Simulation summary

r²SCAN+rVV10 gives the band of the O-H stretch of hydrogen-bonded OH bonded to Si (one mode per cell) at the reacting site before the step O-Ru(C5H5)* + H2O → O-Ru(OH)* + CpH (earlier: RuCp2 binds at O-H and loses Cp as CpH) on α-cristobalite SiO2(101) slab bearing 4.9 single silanols (≡Si-OH) per square nanometer of surface (cell area 1.6 nm²) (remark: not checked against measurements) an IR intensity per cell from the dynamic dipole normal to the surface of 17 km/mol.